Calculated properties

harmonic transition-state theory on optB88-vdW//rev-vdW-DF2 run on Si₂Cl₆* → SiCl₂SiCl₃* + Cl* on Si-terminated NbSi₂(101̄2) with 7.8 Cl nm⁻² preadsorbed, surface cell area 1.53 nm² (remark: the same calculation in rev-vdW-DF2 missed its lab check on clean surfaces' barriers; the surface itself rearranges; the layer rearranges into a lower form than its reference; counts from the reactant's rearranged layer; only an estimate, as no saddle converged; may be too fast, as any rise to the separated fragments isn't counted) finished: log₁₀ of the forward rate constant kf (s⁻¹) at 200 °C = -12.2, log₁₀ of the forward rate constant kf (s⁻¹) at 300 °C = -8.0, log₁₀ of the forward rate constant kf (s⁻¹) at 400 °C = -5.1
ωB97M-V/SMD//B3LYP-D4 run on aqueous reaction between the OH⁻ anion and Si(SiH₃)₃-H (a cluster analogue of silicon) that breaks the Si–H bond, no added explicit waters, c(etchant) = 1 mol dm⁻³, via an associative pathway (remark: this method missed its lab check; with so few waters the separated reactants lie too high, so the etchant seems too reactive) finished: ΔE_elec of the reactant complex vs. separated reactants = -7.8 kJ mol⁻¹, Eel(adduct intermediate) − Eel(separated reactants) = -55.2 kJ mol⁻¹, second-transition-state electronic energy ΔE measured from the isolated reactants (Si–H bond scission accompanied by H transfer) = -3.1 kJ mol⁻¹, electronic energy of the product complex relative to the isolated reactants = -82.0 kJ mol⁻¹
DFT-HSE06 run on 4H-SiC, As substituting for Si neighboring Sc substituting for Si (AsSi–ScSi), 4H polytype, charge +1, spin 1/2, on the hexagonal site of Si and the quasi-cubic site of Si, about Cs symmetry, nucleus: As with 4 C at 1.88 to 1.94 Å, part of the defect, 5.11 Å from the atom with the most spin (remark: the isotropic part lacks core polarization; in a test radical the isotropic part was over 25% off the all-electron value) finished: principal HFCC A(⁷⁵As), smallest in magnitude = 0.43 MHz, intermediate-magnitude principal value of the ⁷⁵As hyperfine tensor = 0.43 MHz, principal HFCC A(⁷⁵As), greatest in magnitude = 0.97 MHz
r2SCAN ΔSCF run on ordered Hf₀.₅Zr₀.₅O₂ (space group Pc, no. 7), La substituting for Zr neighboring an interstitial H atom (La_Zr–Hᵢ), polar orthorhombic phase, Hf and Zr in alternate (001) planes, charge -2, atom: O with 2 Hf at 2.05 to 2.28 Å, 1 Zr at 2.17 Å, 1 La at 2.32 Å and 2 O at 2.37 to 2.38 Å, 2.3 Å from the defect (remark: such values missed their lab check) finished: O 1s core-level shift relative to the same site in the perfect crystal = -0.38 eV, O 1s binding energy minus its site-averaged value in the defect-free lattice = -0.60 eV, initial-state O 1s binding-energy shift with respect to the corresponding site in the pristine crystal = -0.40 eV, core-hole screening component of the oxygen 1s XPS chemical shift vs. the same crystallographic site in the defect-free crystal = 0.02 eV